r2SCAN run on MgO₂Zn (R3m, rhombohedral), biaxial ε∥ = +2.4%, (101̄0) plane finished: E(ε) − E(0) = 8.354 meV per atom, avg. in-plane stress (+ = tension) = 4.787 GPa